ωB97M-V/C-PCM//B3LYP-D4 run on the aqueous cleavage of the Hf-N bond of Hf(OH)3-NH2 (a cluster model of the oxidised surface of a nitride of Hf) by F⁻, 3 further explicit waters, etchant at 1 mol/L, a path on which the metal first binds the new group (remark: this method missed its lab check; the metal has fewer neighbors than in many solids, so may react far more easily than its film; the metal may hold too few waters; ωB97M-V's barriers on metals are below measured ones) finished: largest free energy barrier at 25 °C measured from the reactants or any preceding minimum = 53.2 kJ mol⁻¹, log10 of the per-bond transition state theory rate in s⁻¹ at 25 °C in 1 M etchant = 3.5
transition-state theory on rev-vdW-DF2//r2SCAN+rVV10 run on amorphous Si3N4 with 4.3 NH2 and 4.3 NH per nm², reaction [CHO2]* + MoO2Cl2 → Cl* + [CHO2]MoO2Cl at a full inhibitor layer of HCOOH (bound by HCOOH + NH2* → CHO2* + NH3; 4.3 per nm²), less one molecule per cell,, 1.16 nm² cell, gas at 10 Pa (remark: not checked against measurements; an unconfirmed saddle; its edge-sharing tetrahedra may be unusually reactive; one patch of a glass that a learned potential made; the slab has a lower form; with estimated vibrations) finished: log10 of the rate constant from the adsorbed state in s⁻¹ at 400 °C = 0.9